| formula | experimental value | method | remark | result |
|---|---|---|---|---|
| Ta2Se3 (10-1)/orthorhombic BaTiO3 (010) interface | - | r2SCAN+rVV10 | - | shortest distance across 1.92 Å; interface dipole 0.934 eV |
| R-3m KPrO2(10-14) on R-3c Al2O3(11-23) | - | r2SCAN+rVV10 with HSE06 band edges | 4f levels left out | valence offset (film less substrate) 0.514 eV; conduction offset (film less substrate) -2.66 eV |
| ZrSi2 (021)/Ru (0001) interface | - | r2SCAN+rVV10 | - | work of separation 4.43 J/m²; shortest distance across 2.25 Å; contact potential -0.328 eV |
| a-HfO2 with a Be metal gate | - | DFT (r2SCAN) | a learned potential made the glass; this method failed a lab check: effective work function on HfO₂ | effective work function 3.50 eV |
| cubic GaN (111)A on SrMg2N2 (0001), coincidence cell 2 | - | r2SCAN+rVV10 with HSE06 band edges | - | valence offset (film less substrate) 0.188 eV; conduction offset (film less substrate) 0.246 eV |
| Cmc21 Ag2GeS3(010) on R-3m YOF(01-12), fit 2 | - | r2SCAN+rVV10 | - | work of separation 0.947 J/m²; shortest distance across 1.82 Å; interface dipole 1.17 eV |
| Fd-3m C(110) on Fm-3m HfO2(110), fit 4 | C on HfO2: Schottky barrier for electrons 2.05 eV (graphene contact); the interface of C with HfO2: valence band offset 2.6 eV (C's edge is the higher, 120 C ALD film on H-terminated diamond) | r2SCAN+rVV10 with HSE06 band edges | - | valence offset (film less substrate) 1.60 eV; conduction offset (film less substrate) 1.48 eV |
| Cu (111) on PdS (110) | - | r2SCAN+rVV10 with HSE06 band edges | this method failed a lab check: a barrier's change between two metals on one substrate | electron barrier -0.184 eV; hole barrier 1.07 eV |